Formula & Space group & System & Functional & Remark & Result \\
\hline
Zn$_{3}$CdSSe$_{2}$Te & P1, #1 & -0.8% uniaxial strain along [001] & DFT-PBEsol & without LO-TO splitting & top zone-centre optical mode 293 cm-1 \\
NaCaSeCl & R3m, #160 & - & DFT (LDA) & - & direction-averaged hole mass m$_{h}$ (harmonic mean) 0.872 m₀ \\
TaNbAsP & Pc, #7 & +0.5% biaxial strain in the (010) plane & DFT-r2SCAN & - & longest P–neighbour distance in the first coordination sphere 2.617 Å; ε$_{⊥}$ (normal to the (010) plane) -0.212 % \\
NaHf2N3 & P-3m1 & +0.5% biaxial strain in the (0001) plane & DFT-PBEsol & - & average volume per atom 13 A^3/atom \\